PdPt9Sb2Se6 (P1, #1) by r²SCAN => net moment 0.00 μB per atom
barium gold phosphide (Ba2AuP) (Cmcm, #63) by strained cells' stresses (r2SCAN+rVV10) => longitudinal modulus, as AMSET was given it 71 GPa
MnCo2Ga4 intermetallic (P4/mmm, #123), (101)-oriented surface by r²SCAN => surface energy 1.50 J/m²
strontium copper silicide (SrCu2Si2) (I4/mmm, #139), (112)-oriented surface by r²SCAN => surface energy 1.04 J/m²
nickel(II) perchlorate (Pa-3, #205) by r2SCAN+U => shear modulus 34 GPa, Young's modulus 81 GPa
AgPd2Al5O8(OH)2 (P2/m) by r2SCAN, from the optical spectrum => plasma energy of the free electrons 2.28 eV
mercury indium tin phosphide (HgIn2SnP4) (I-42m, #121), temperature: 300, grain: 50 by HSE => lattice thermal conductivity in its best direction at 300 K by the Boltzmann equation in HSE06 8.68 W/(m K), mean lattice thermal conductivity with one isotope of each element at 300 K by the Boltzmann equation in HSE06 8.78 W/(m K), share of the heat-carrying phonons' scattering that is by four-phonon collisions at 300 K by the Boltzmann equation in HSE06 22.3 %, free path beyond which half of the heat is carried at 300 K by the Boltzmann equation in HSE06 97.5 nm, lattice thermal conductivity along a at 300 K by the Boltzmann equation in HSE06 8.68 W/(m K), lattice thermal conductivity along b at 300 K by the Boltzmann equation in HSE06 8.68 W/(m K)
Hf2Co3Ni intermetallic (R-3m, #166), double counting: fixed, bands: r2scan, kelvin: 600 by r2SCAN+DMFT at 600 K with a fixed double counting => resistivity's change with a tenth of the assumed scattering rate 79 %
HfZrRh2Sb2 (P-4m2) by r²SCAN => shear modulus 70 GPa, Young's modulus 182 GPa
Sc2MgZrB4N2 (R-3m, #166) by r²SCAN => density 4.34 g/cm³, energy above competing phases 83 meV/atom, cohesive energy 6.17 eV/atom, states at Fermi level 0.08 per eV per atom
Ba6Sn2NBr (P21/c) by HSEsol => volume 37.9 Å³ per atom
CrB-type CaSi (Cmcm), spin-orbit: if heavy by r²SCAN => resistivity at 300 K of a square wire 8 nm wide in r2SCAN, with any correction for spin-orbit coupling 42.4 μΩ cm, product of density and phonon-limited resistivity at 300 K 88.4 μΩ cm g/cm³
AcMg2Si2 (P4/mmm) by GGA-PBEsol => energy of formation -0.47 eV per atom
yttrium platinum antimonide (F-43m, #216), temperature: 900, bands: hse06, carriers: holes, doping: 19 by strained cells' levels (r2SCAN, without spin-orbit coupling) => holes' deformation potential 2.1 eV
Tl2TaPN4 (I-4) by a learned potential, on a structure that the potential relaxed and DFT didn't => volume by a learned potential, on a structure that it relaxed and DFT didn't 16.05 Å³ per atom, formation energy by a learned potential, on a structure that it relaxed and DFT didn't -0.334 eV per atom, energy above rivals by a learned potential, on a structure that it relaxed and DFT didn't 162 meV per atom
MgB2C2 (Pbcn, #60) by r²SCAN => energy of formation -0.20 eV per atom
zinc beryllium oxide (ZnBe2O3) (Imm2, #44) by r²SCAN => net moment 0.00 μB per atom
hafnium aluminum nitride (Hf3AlN) (Cmcm, #63) by the bands' velocities (r2SCAN, with PBEsol's spin-orbit correction) => plasma energy in r2SCAN, with any correction for spin-orbit coupling 3.82 eV
Sb4B2O9 (Pmmn, #59) by HSE => net moment 0.00 μB per atom
Hf2CPo (P63/mmc), (0001) surface by GGA-PBEsol => work function 4.34 eV
HgGeTe (P3m1, #156) by r2SCAN+rVV10 => plasma frequency along a 3.43 eV, plasma frequency along b 3.43 eV, plasma frequency along c 4.02 eV, highest plasma frequency of any direction 4.02 eV
BeBPS (Pmn2_1, #31) by HSE => energy of formation -0.67 eV per atom
lead bismuth telluride (Pb3BiTe2) (I4/mmm, #139) by r2SCAN+rVV10, for the best-conducting or the mean polarisation (remark: above a zero of ε1 at 0.84 eV that is too damped to count) => energy of the lowest plasmon for the best-conducting or the mean polarisation 5.75 eV
cesium mercury antimonide (CsHgSb) (Pbca, #61), (011)-oriented surface by r²SCAN => surface energy 0.20 J/m²